Crystal & Case & Theory & Remark & Result \\
\hline
Al(Me-amd) adsorbed on Al/Co-terminated CoAl(110) & Me-amd: N,N'-dimethylacetamidinate & rev-vdW-DF2 & this method missed its lab check & reaction energy to form it from solid aluminum and gaseous CH4, NH3 and H2 1.68 eV \\
amorphous In-Ga-Zn-O (In:Ga:Zn = 1:3:2) & O atom (bonded to 1 In, 1 Ga and 1 Zn at 1.80 to 2.11 Å), defect-free, quenched sample 3 & r2SCAN with semicore states & such values missed their lab check; a learned potential made the glass & NQCC C_Q for ¹⁷O 5.17 MHz \\